Simulation summary

Ba2Ir3AgSn4 (C222, #21), Sn-site Pb (site 1 of 3), sublattice concentration 1/12 / GGA-PBEsol / energy of substitution: 0.9 eV
LiNbO3-type ZnGeO3 (R3c), Al substituting for Zn, 1 in 8 / GGA-PBEsol / energy of substitution: -2.7 eV